hydrogenated amorphous silicon nitride (SiN:H) with 20% H (modelled as Si44N62H26), one CO molecule, at one cell's bottleneck, in a ring of 6 Si and 6 N atoms, centred 0.84 Å from the nearest atom of the undisturbed glass, closest contact C to H 1.89 Å
functional: transition-state theory on r2SCAN+rVV10
remark: not checked against measurements; the glass is a bond-switching model; for the intact gas, which may also react with the glass; uncertain by an order of magnitude or more; a real film may be far more permeable
log10 of the permeability in mol/(m s Pa) (that cell's, dilute gas, 25 °C): -74.8
log10 of the permeability in mol/(m s Pa) (that cell's, dilute gas, 200 °C): -53.1
log10 of the permeability in mol/(m s Pa) (that cell's, dilute gas, 400 °C): -42.0